Computed values

compound & symmetry & theory & result \\
\hline
trigonal ScAlCO & #164 & r2SCAN+rVV10 & shear modulus 127 GPa; Young's modulus 310 GPa \\
orthorhombic MgTi2ZnAl4 & #47 & r2SCAN & shear modulus 80 GPa \\
trigonal Al2SbTe & #164 & r2SCAN+rVV10 & shear modulus 19 GPa; Young's modulus 48 GPa \\
monoclinic AlBO3 & #12 & r2SCAN & shear modulus 188 GPa; Young's modulus 453 GPa \\
triclinic CsB12N12(N3) & #1 & r2SCAN & shear modulus 62 GPa; Young's modulus 151 GPa \\
orthorhombic CsInSb4 & #62 & r2SCAN & shear modulus 13 GPa; Young's modulus 33 GPa \\
cubic RbBiO3 & #227 & r2SCAN & shear modulus 53 GPa; Young's modulus 134 GPa \\
tetragonal AgCd2AlS4 & #121 & r2SCAN & shear modulus 19 GPa; Young's modulus 52 GPa \\
tetragonal Nb3Ge2 & #127 & r2SCAN & shear modulus 96 GPa; Young's modulus 245 GPa \\
ScGa2RhO6 & Cm & r2SCAN & shear modulus 68 GPa; Young's modulus 179 GPa \\
orthorhombic MgV2S4 & #58 & r2SCAN+rVV10 & shear modulus 57 GPa; Young's modulus 136 GPa \\
orthorhombic Na3SnBi2 & #63 & r2SCAN+rVV10 & shear modulus 17 GPa; Young's modulus 44 GPa \\